DFT results

## BiO5PPb [P-1]
HSE06 results
calculated E_g: 4.71 eV

## Cs3SbTe3 [R3m], Zn substituting for Sb, 1 in 4
r2SCAN results
total spin magnetic moment of the cell: 1 μ_B
maximum spin magnetic moment on a single atom: 0.113 μ_B

## Co3NiAl3 [R3m]
MEAM (force field) results
remark: doubtful: it relaxed to a cell whose proportions differ from the given one's by over 8%
bulk modulus B: 151 GPa

## calcium copper rhodium oxide Ca3CuRhO6 [C2/c], neutral lithium at an interstitial site (Li_i), 44-atom simulation cell
r2SCAN results
remark: doubtful: the cells may be in different spin or electronic states, so their differences needn't come from the stated change
total spin magnetic moment of the cell: 6.986 μ_B
maximum spin magnetic moment on a single atom: 0.604 μ_B

## lithium cadmium borate (LiCdBO3) [P-1], (0 0 1) surface plane, 16.5 Å slab
rVV10 results
electron affinity (EA): 3.60 eV

## auricupride (AuCu3), copper-site hafnium (Hf_Cu), 1 out of 24
PBEsol results
mean density of states in a window of roughly ±0.4 eV centred on E_F: 0.325 states/eV per atom

## calcium dioxide (CaO2) [Immm], (0 0 1) surface plane, 13.7 Å slab
PBEsol results
IP: 3.89 eV

## Sr2Rh3Sn intermetallic [R-3m]
r2SCAN results
mean density of states in a window of roughly ±0.4 eV centred on E_F: 0.575 states/eV per atom

## VNbO4 [Cmm2]
r2SCAN+SOC results
mean density of states in a window of roughly ±0.2 eV centred on E_F: 0.401 states/eV per atom
maximum spin magnetic moment on a single atom: 1.623 μ_B
maximum absolute site-resolved orbital moment m_orb: 0.038 μ_B

## Ti4FePd3 intermetallic [P4/mmm]
EAM (force field) results
Voigt–Reuss–Hill shear modulus: 34.80 GPa
polycrystalline Young's modulus (Hill): 95.45 GPa
elastic stiffness coefficient c11: 181.4 GPa
elastic stiffness coefficient c12: 76.31 GPa
elastic stiffness coefficient c13: 116.3 GPa
elastic stiffness coefficient c33: 133.6 GPa

## zirconium zinc nitride Zr2ZnN [R-3m], (11-20) surface plane, 8.1 Å slab
r2SCAN results
workfunction: 3.15 eV

## tantalum diboride (TaB2) [P-3m1], tantalum-site magnesium (Mg_Ta), 1 out of 18
r2SCAN+SOC results
ΔE_sub: 0.25 eV

## wurtzite magnesium selenide [P63mc], magnesium-site calcium (Ca_Mg), 1 out of 18
evGW0@r2SCAN results
calculated maximum gap around the Fermi energy: 4.475 eV
calculated gap between the highest occupied and lowest unoccupied levels: 4.475 eV
experiment: undoped MgSe (zinc blende, F-43m): band gap 4.05 eV (300 K)

## vacancy-ordered double perovskite Rb2ZrCl6 [Fm-3m], (111) surface, 17.5 Å film
r2SCAN results
IP: 7.24 eV

## BiGaHfPt2Zr [I-4]
r2SCAN results
formation energy per atom: -0.96 eV atom⁻¹

## MnPd4Cu4 [I4/mmm]
MACE-MPA-0 (machine-learned potential) results
mean atomic volume: 13.9 A^3/atom

## CaPt2Ga2 intermetallic [P4/nmm], (1 0 0) surface plane, 4.1 Å slab
HISS+SOC results
remark: doubtful
mean density of states in a window of roughly ±0.2 eV centred on E_F: 0.251 states/eV per atom

## hafnium zirconium oxide HfZr3O [R-3m]
HSE12 results
mean density of states in a window of roughly ±0.4 eV centred on E_F: 0.509 states/eV per atom

## RhAl3 [Pnma]
PBEsol results
calculated density: 4.892 g/cm^3
average nearest-neighbor distance ⟨d_NN⟩: 2.517 Å
lattice parameter along the a axis: 7.009 Å
b-axis length: 7.610 Å
c-axis length: 4.680 Å
average distance from Al to its 12 nearest neighbors: 2.849 Å

## monoclinic CaGe2O5, germanium-site tantalum (Ta_Ge) (6-fold site), 1 out of 8
r2SCAN results
lattice parameter along the a axis: 6.592 Å
b-axis length: 8.910 Å
c-axis length: 7.037 Å
average distance from the dopant site to its 6 nearest neighbors: 1.994 Å
volume change per atom: 3.931 %

## magnesium cadmium zinc selenide MgCd2Zn2Se5 [R3m]
MACE-MPA-0 (machine-learned potential) results
mean atomic volume: 26.9 A^3/atom

## W3Al8 intermetallic, (100) film, ~13 Å thick ({320} of the parent tetragonal lattice)
PBEsol results
mean density of states in a window of roughly ±0.2 eV centred on E_F: 0.486 states/eV per atom

## gadolinium copper tin sulfide Gd3CuSnS7 [P63]
HSE06 results
calculated maximum gap around the Fermi energy: 2.770 eV
calculated gap between the highest occupied and lowest unoccupied levels: 2.770 eV
maximum spin magnetic moment on a single atom: 6.868 μ_B

## double perovskite BiLuO6Sr2(0 1 0) slab, 8.9 Å slab
r2SCAN+D4 results
calculated E_g: 1.13 eV